{"compound": "titanium on the silicon site near the SiO2/Si3N4 interface", "system": "1.1 Å into the amorphous SiO2 from interface 2, at a site bonded to 1 N + 3 O", "method": "r2SCAN meta-GGA", "remark": "one site in one model; shallow levels aren't counted", "equilibrium charge state for EF = E_VBM of a-Si3N4 [e]": 0.00, "stable charge state at the CBM of amorphous Si3N4 [e]": -1}